Ru substituting for Co at the Σ5 (310)[001] symmetric tilt grain boundary of fluorite CoSi2, number of solute atoms per unit GB area = 1.12 nm⁻² by RPBE (remark: not checked against measurements; a lower structure may exist) → segregation energy relative to the equivalent site in bulk CoSi2 (negative if bound), most stable site -1.14 eV